Calculations on the (100) surface of HgZnSe2 (Pna21) (10.7 Å film) with BLYP+D3 yield an ionisation energy of 5.31 eV.
Calculations on Zr<sub>8</sub>NO<sub>2</sub> (P-3m1) with r2SCAN yield a volume per atom of 18.6 Å³/atom.
Calculations on the (001) surface of AuCu3Al2 (I41/amd) (5.7 Å film) with PET-OMat-S (machine-learned potential) yield a surface energy of 1.49 J/m².
With rVV10, we obtain for vanadium at the Sb position in Sb<sub>2</sub>Se<sub>2</sub>Te (R-3m) (1-in-14 replacement) a net spin magnetic moment per cell of 2 μ_B and a largest atomic spin magnetic moment of 1.973 μ_B.